First-principles data

* BaSrPdHg [No. 216], (1 1 0) surface plane: r²SCAN+rVV10 specific surface energy 0.6 J/m²
* Si: the Si(001) surface with 2 B, 1 P and 2 H added, and 2 Si removed, structure cd4748: PBEsol E − E$_{start}$ -0.30 eV
* LiPbF$_{3}$ [No. 99]: DFT (r2SCAN) calculated band gap E$_{g}$ 4.4 eV
* Ba$_{2}$Pt$_{2}$SiAs [No. 4]: DFT (r2SCAN) mean atomic volume 25 Å3/atom